Cl6CsInMn in P312, (11-20) face, 13.1 Å slab / optB88-vdW / largest spin moment on one atom: 4.612 μB
MnSn4Te5 in I4 / LDA (remark: not the ground state) / largest spin moment on one atom: 4.590 μB
Fe4PtRh in F-43m, neutral Fe on the Pt site, 24-atom supercell / HISS / largest spin moment on one atom: 3.516 μB
Bi2GeMnS6 in R3 / rMS-RPBEl (remark: not the ground state; doubtful: the moment doesn't fit the electron count, so bands are partly filled on this k-mesh) / largest spin moment on one atom: 3.283 μB
aluminum niobate (AlNbO4) in P2, O-site F (site 4 of 6), sublattice concentration 1/24 / r²SCAN+D3(BJ)-ATM (remark: doubtful: differences from other cells or methods may come from unequal k-meshes, smearings or other settings) / largest spin moment on one atom: 0.370 μB
Tl2MnSnCl6 in R-3, (10-10) surface, 8.6 Å film / PBEsol (remark: not the ground state) / largest spin moment on one atom: 4.245 μB
Ag2Cr2MnS6 in C2/m, (010) face, 15.4 Å slab / PBEsol / largest spin moment on one atom: 3.017 μB
AmOCl in P4/nmm, (100) surface, 9.9 Å film / PBEsol+SOC / largest spin moment on one atom: 5.672 μB
CoMn2O6, Mn-site Fe in a sheet, 25% Fe substitution / PBEsol (remark: not the ground state) / largest spin moment on one atom: 2.490 μB
neodymium phosphide (NdP) in Fm-3m, (001) face, 5.8 Å slab / LDA+U+SOC / largest spin moment on one atom: 2.791 μB / largest orbital moment on one atom, in size: 3.931 μB
LiNbO3-type NiO3Ti / WC (remark: not the ground state) / largest spin moment on one atom: 1.508 μB; vs observed: NiO3Ti (trigonal, R-3): ordered moment = 2.2 μB (for Ni, 4.2 K)
Cr2O6SnZn in R3 / LDA / largest spin moment on one atom: 2.752 μB